Simulation summary

Formula & Space group & Case & Functional & E_vac − E_CBM [eV] \\
\hline
TaVO5 & P21/m & (010) surface, 9.3 Å film & vdW-DF2 & 5.44 \\